DFT results

Sc6InS3 (P21/m), (001) surface, ending in Sc over S / r2SCAN / WF: 2.97 eV
Ba4Mo3O10 (I4/mmm), (001) surface, ending in O over Ba / r2SCAN / WF: 1.01 eV